GGA-PBE gives B2PN (Cm) (remark: doubtful: it includes the strain energy of another functional's geometry) an energy of mixing from BN and BP in the P63mc structure of 513.0 meV/atom.